DFT results

Ca2NiZn2 in Ibam, No. 72 by r2SCAN => interband ε_2 at 0.5 eV 87, interband ε_2 at 0.75 eV 68, interband ε_2 at 1 eV 35, interband ε_2 at 1.25 eV 23, interband ε_2 at 1.5 eV 15, interband ε_2 at 2 eV 10